{"compound": "KYS₂(10-14) deposited on BaAgP(11-20)", "method": "r2SCAN+rVV10", "work of separation [J/m²]": 0.732, "shortest distance across [Å]": 2.73, "interface dipole [eV]": -0.0403}
{"compound": "Sc3Te4", "space_group": "R3m", "method": "r2SCAN+rVV10", "bulk modulus [GPa]": 34}
{"compound": "IrGe on InGaAs2(110)", "method": "r²SCAN", "interface energy [J/m²]": 0.815}
{"compound": "CoSi₂(111)/LuNbO₄(22-1) contact", "method": "r2SCAN+rVV10 with HSE06 band edges", "remark": "this method failed a lab check: a barrier's change between two metals on one substrate", "electron barrier [eV]": 1.13, "hole barrier [eV]": 4.07}